According to DFT-PBEsol, ScGaO3 (Cm) has a lowest optical phonon frequency at Γ (imaginary shown as negative) of 63.08 1/cm, a mean clamped-ion dielectric constant of 4.566 and a polarization-averaged long-wavelength refractive index of 2.137.
At the PET-OMat-S (machine-learned potential) level, zirconium tungsten carbide (ZrWC) (P3m1, trigonal) shows a lowest optical phonon frequency at Γ (imaginary shown as negative) of 139.7 1/cm.
According to DFT-PBE, lanthanum yttrium aluminum oxide (LaYAl2O6) (R32, rhombohedral) has a lowest optical phonon frequency at Γ (imaginary shown as negative) of -83.76 1/cm, a mean clamped-ion dielectric constant of 4.462, a polarization-averaged long-wavelength refractive index of 2.112 and a double refraction (ne − no) of -0.036.
According to rVV10, osmium iridium sulfide (OsIrS4) (P2/m, monoclinic) has a lowest optical phonon frequency at Γ (imaginary shown as negative) of -136.3 1/cm.